At the hybrid DFT (HSE06) level, Ca incorporated on the Ga sublattice (Ca_Ga) in GaAs (gallium(III) arsenide) (ground-state structure at each charge state q) shows a shift of the defect formation energy on -1.5% hydrostatic volume change, q = -1, Fermi level pinned at the valence band maximum of 147 meV, a shift of the defect formation energy on +1.5% hydrostatic volume change, q = -1, Fermi level pinned at the valence band maximum of -145 meV, a ΔE_form (-2% biaxial strain, (001) plane, q = -1, EF at VBM) of 122 meV, a ΔE_form (+2% biaxial strain, (001) plane, q = -1, EF at VBM) of -378 meV, a formation energy change ΔE_form at the VBM for defect charge -1 (uniaxial stress ∥ [110], -1% strain) of -9 meV and a formation energy change ΔE_form at the VBM for defect charge -1 (uniaxial stress ∥ [110], +1% strain) of -93 meV.